Calculated properties

DFT (r2SCAN) run on orthorhombic CaAu2Zn10 [Fmmm] finished: width of hyperbolic range = 0.00 eV, mean interband ε2 from 800 to 2500 nm = 64
DFT (r2SCAN) run on tetragonal ZrTaGa [P4/nmm] finished: width of hyperbolic range = 0.00 eV, mean interband ε2 from 800 to 2500 nm = 28
DFT (r2SCAN) run on hexagonal Sc4SbS3 [P63/mmc] finished: width of hyperbolic range = 0.00 eV, mean interband ε2 from 800 to 2500 nm = 33
DFT (r2SCAN) run on C36 TiCr2 finished: width of hyperbolic range = 0.00 eV, mean interband ε2 from 800 to 2500 nm = 53
DFT (r2SCAN) run on Y5ScRh6 [Cmmm] finished: width of hyperbolic range = 0.00 eV, mean interband ε2 from 800 to 2500 nm = 33
DFT (r2SCAN) run on orthorhombic La3Ag2Al9 [Immm] finished: width of hyperbolic range = 0.00 eV, mean interband ε2 from 800 to 2500 nm = 39
DFT (r2SCAN) run on monoclinic Sr3Pt4Si2 [C2/m] finished: width of hyperbolic range = 0.34 eV, mean interband ε2 from 800 to 2500 nm = 31
DFT (r2SCAN) run on Y3Mg3Rh2Ga [P-62m] finished: width of hyperbolic range = 0.00 eV, mean interband ε2 from 800 to 2500 nm = 36
DFT (r2SCAN) run on CaPd4ZnSb2 [R-3m] finished: width of hyperbolic range = 0.23 eV, mean interband ε2 from 800 to 2500 nm = 23
r²SCAN+rVV10 run on rhombohedral InSnTe2 [R-3m] finished: width of hyperbolic range = 0.00 eV, mean interband ε2 from 800 to 2500 nm = 17
DFT (r2SCAN) run on monoclinic BaPdSi [P21/c] finished: width of hyperbolic range = 0.00 eV, mean interband ε2 from 800 to 2500 nm = 26
DFT (r2SCAN) run on monoclinic Cu11Zn [P2/m] finished: width of hyperbolic range = 0.00 eV, mean interband ε2 from 800 to 2500 nm = 3.5